Calculated properties

Calculations on Mo$_{3}$Co$_{3}$Al$_{2}$ (10-10) (No. 155) (4.0 Å film) with SOGGA yield a WF of 4.30 eV.
With AM05, we obtain for Sn$_{2}$SiSe$_{2}$S$_{2}$ (No. 8) (remark: doubtful: the cells may differ in a second way, such as a distortion that only some of them made, so their differences needn't come from the stated change) a CBM effective mass of 0.52 m₀.
With EAM (force field), we obtain for MgZr$_{4}$Cu (No. 123) (remark: without LO-TO splitting) a highest phonon wavenumber at q = 0 (without LO–TO splitting) of 286 cm⁻¹.
Calculations on Y$_{2}$Ir$_{3}$PtSi$_{4}$ (No. 115) with DFT (LDA) yield a mean density of states in a window of roughly ±0.4 eV centred on E$_{F}$ of 0.473 states/eV per atom.